Task: estimate the r2SCAN+rVV10 with HSE06 band edges result for Rh (001)/SiO$_{2}$ (111) (α-cristobalite structure).
Answer: electron barrier height 2.76 eV

Task: estimate the r2SCAN + spin-orbit coupling result for Ba3MnFe2O8 (P-3m1).
Answer: local orbital moment on Mn for spin quantisation along the c axis -0.014 μB, local orbital moment on Fe for spin quantisation along the c axis 0.014 μB, m$_{orb}$(Mn) for M ∥ a -0.014 μB and m$_{orb}$(Fe) for M ∥ a 0.014 μB

Q: What does hybrid DFT (HSE06) give for Cu3GeO4 (Pmn21)?
A: The size of the largest magnetic moment inside any copper atomic sphere is 0.59 μB.

Task: estimate the HSE06 + spin-orbit coupling result for electron transport in Bi$_{2}$Ge$_{3}$Te$_{6}$ (No. 160).
Answer: thermopower at 900 K for a doping level of 1e+19 cm⁻³ -25 uV/K

Q: What does r2SCAN + spin-orbit coupling give for YCo4Ge2 (P42/mnm)?
A: The local orbital moment on Y for spin quantisation along the c axis is -0.015 μB and the m$_{orb}$(Y) for M ∥ a is -0.010 μB.

Task: estimate the GW (G0W0@r2SCAN) result for CuMgVO$_{4}$ (copper magnesium vanadium oxide) (No. 63).
Answer: calculated minimum direct band gap 2.52 eV, quasiparticle weight at the valence band maximum 0.62, renormalisation factor Z at the conduction-band minimum 0.67, calculated fundamental gap including spin–orbit effects 2.33 eV and calculated E$_{g}$^dir (with SOC) 2.50 eV

Q: What does hybrid DFT (HSE06) give for H at an interstitial site in cubic boron arsenide (No. 216)?
A: The E(0/1+) - E$_{VBM}$ is 0.68 eV, the E$_{CBM}$ - E(0/1+) is 1.15 eV, the E(1-/0) - E$_{VBM}$ is 1.03 eV and the E$_{CBM}$ - E(1-/0) is 0.80 eV.

Q: What does hybrid DFT (HSE06) give for Ba$_{3}$NS (No. 15)?
A: The calculated electronic band gap is 0.2 eV.

Task: estimate the DFT (r2SCAN) result for intermetallic La$_{2}$Pt$_{4}$In$_{3}$ (No. 64).
Answer: quadrupole asymmetry parameter for lanthanum 0.38

Q: What does r2SCAN+rVV10 give for BaHgSnSe4 (Ama2)?
A: The abs(C$_{Q}$) for Hg is 229 MHz and the highest Hg NQR frequency is 129 MHz.

Q: What does DFT (r2SCAN) give for Ti5MnIr6 (P2/m)?
A: The quadrupole asymmetry parameter for manganese is 0.07.

Task: estimate the hybrid DFT (HSE06) result for Ru on Ti's site in tetragonal BaTiO3 (P4mm) (remark: By its imaginary polar vibration the perfect crystal would distort at 0 K, and these numbers are for the undistorted form).
Answer: E(0/1+) - E$_{VBM}$ 1.62 eV, E$_{CBM}$ - E(0/1+) 1.73 eV, E(1-/0) - E$_{VBM}$ 2.12 eV, E$_{CBM}$ - E(1-/0) 1.23 eV, E(2-/1-) - E$_{VBM}$ 2.38 eV and E$_{CBM}$ - E(2-/1-) 0.97 eV

Q: What does r2SCAN + spin-orbit coupling give for intermetallic MnNi$_{4}$Pt$_{4}$ (No. 139)?
A: The anisotropy constant K is -4.80 MJ/m³ and the E$_{MAE}$ is -0.71 meV per magnetic atom.

Task: estimate the r2SCAN + spin-orbit coupling result for electrons in IrS2 (Pnma) (remark: The undoped crystal's own electrons and holes change the coefficient by 10 μV/K or more up to 10¹⁹ per cm³ at 600 K and up to 10²⁰ at 900 K, and the second set's often at heavier doping and lower temperature too. Those values, of which some even have their sign reversed, hang on the gap, and on giving electrons and holes the same relaxation time. r2SCAN usually makes a gap too narrow. HSE06 gives these bands a gap of 1.11 eV).
Answer: peak τ-scaled power factor σS²/τ at room temperature 9.3 ×10¹⁰ W/(m K² s), peak τ-scaled power factor σS²/τ at 600 K 21 ×10¹⁰ W/(m K² s) and peak τ-scaled power factor σS²/τ at 900 K 28 ×10¹⁰ W/(m K² s)

Task: estimate the r2SCAN+rVV10 with HSE06 band edges result for monolayer Bi2Se3 on Co(10-10) (remark: the sheet didn't stay whole; this method failed a lab check: a barrier's change between two contacts, against spectra).
Answer: electron barrier height -0.632 eV

Q: What does DFT (r2SCAN) give for EuSi$_{2}$/ZnSe (001)?
A: The interface energy per unit area is -0.63 J m-2.

Q: What does DFT (r2SCAN) give for Hf$_{3}$AuC$_{2}$ (hafnium gold carbide) (No. 194)?
A: The zz component of the Au electric-field-gradient tensor in its principal axis system is -44.6 ×10²¹ V/m², the quadrupole asymmetry parameter for gold is 0.00, the abs(C$_{Q}$) for Au is 590 MHz and the highest Au NQR frequency is 295 MHz.

Task: estimate the r2SCAN + spin-orbit coupling result for Nb$_{2}$Cr$_{2}$C$_{3}$ (niobium chromium carbide) (No. 12).
Answer: orbital moment per Cr atom for M ∥ [0.18 0 1] 0.005 μB, m$_{orb}$(Nb) for M ∥ b 0.004 μB and m$_{orb}$(Cr) for M ∥ b 0.002 μB

Q: What does r2SCAN + spin-orbit coupling give for intermetallic CoPd$_{8}$ (No. 139)?
A: The anisotropy constant K is 0.25 MJ/m³, the E$_{MAE}$ is 0.21 meV per magnetic atom, the μ₀H_K is 1.5 T, the hardness parameter κ is 1.32 and the BH_max limit is 37 kJ/m³.

Task: estimate the DFT (r2SCAN) result for MgPt2Ge (Cmcm).
Answer: zz component of the Pt electric-field-gradient tensor in its principal axis system 16.9 ×10²¹ V/m² and quadrupole asymmetry parameter for platinum 0.65

Q: What does DFT (r2SCAN) give for intermetallic NiRuRhIr (No. 160)?
A: The zz component of the Ir electric-field-gradient tensor in its principal axis system is 4.08 ×10²¹ V/m² and the quadrupole asymmetry parameter for iridium is 0.00.

Q: What does r2SCAN+rVV10 shifted to the HSE06 gap give for Rb$_{3}$Pa$_{2}$UAs$_{6}$ (rubidium protactinium uranium arsenide) (No. 12)?
A: The direct optical absorption onset E$_{onset}$ at 10 μm⁻¹ is 1.96 eV.

Q: What does DFT (r2SCAN) give for Ca(PF6)F (P-1) (at 300 K)?
A: The κ$_{ph}$ ∥ a is 2.4 W/(m·K), the lattice thermal conductivity along the b axis is 1.5 W/(m·K) and the lattice thermal conductivity κ$_{l}$ in the c direction is 1.4 W/(m·K).

Q: What does r2SCAN+rVV10 with HSE06 band edges give for bcc W (110) on Bi$_{2}$Sn$_{2}$O$_{7}$ (110) (remark: this method failed a lab check: a barrier's change between two metals on one substrate)?
A: The electron barrier height is 0.68 eV.

Q: What does DFT (r2SCAN) give for BaCa4Rh (C2/c)?
A: The zz component of the Ba electric-field-gradient tensor in its principal axis system is 5.27 ×10²¹ V/m², the quadrupole asymmetry parameter for barium is 0.14, the abs(C$_{Q}$) for Ba is 30.1 MHz and the highest Ba NQR frequency is 15.1 MHz.

Q: What does DFT (r2SCAN) give for Y$_{8}$C$_{5}$ (yttrium carbide) (No. 12)?
A: The DOS(E$_{F}$) is 0.13 per eV per atom and the γ$_{band}$ is 3.9 mJ/(mol K²).

Task: estimate the DFT (r2SCAN) result for ErSb/ZnO (000$\bar{1}$).
Answer: interface energy per unit area -2.36 J m-2

Q: What does r2SCAN + spin-orbit coupling give for intermetallic MnCuZn$_{4}$ (No. 123)?
A: The anisotropy constant K is -0.37 MJ/m³ and the E$_{MAE}$ is -0.19 meV per magnetic atom.

Q: What does r2SCAN + spin-orbit coupling give for electron transport in 2H-silver aluminate?
A: The thermopower at 600 K for a doping level of 1e+21 cm⁻³ is -50 uV/K.

Task: estimate the r2SCAN+rVV10 shifted to the HSE06 gap result for tin(II) oxalate (No. 15).
Answer: direct optical absorption onset E$_{onset}$ at 10 μm⁻¹ 5.56 eV

Task: estimate the r2SCAN+rVV10 with HSE06 band edges result for Pnma NiGe(101) on Fd-3m Bi2Sn2O7(110) (remark: this method failed a lab check: a barrier's change between two metals on one substrate).
Answer: electron barrier height 1.12 eV

Task: estimate the DFT (r2SCAN) result for Ba2Co3N2 (Cmce) (remark: With all its spins parallel, the crystal lies 87 meV per spin above this order in r2SCAN, which is far more than in the model. So its spins don't follow the model, and none of these values can be relied on).
Answer: Curie–Weiss temperature -113 K